Calculated properties

PBEsol+DMFT run on tetragonal intermetallic MnNi2Al3 [P4/mmm, No. 123] finished: largest lasting moment of a d shell in the paramagnet = 2.132 μB, largest instantaneous moment of a d shell = 2.680 μB
PBEsol+DMFT run on tetragonal ZrVSb (zirconium vanadium antimonide) [I4/mmm, No. 139], (001) surface plane, 14.3 Å film finished: largest lasting moment of a d shell in the paramagnet = 0.380 μB, largest instantaneous moment of a d shell = 1.879 μB, mass enhancement of the quasiparticles = 1.317
PBEsol+DMFT run on tetragonal intermetallic MnFeAl2 [I-4m2, No. 119], Fe_Mn^0 center, 36-atom cell finished: largest lasting moment of a d shell in the paramagnet = 2.761 μB, largest instantaneous moment of a d shell = 3.097 μB
PBEsol+DMFT run on cubic intermetallic MgRh2Al [Fm-3m, No. 225] finished: largest lasting moment of a d shell in the paramagnet = 0.037 μB, largest instantaneous moment of a d shell = 1.070 μB, mass enhancement of the quasiparticles = 1.094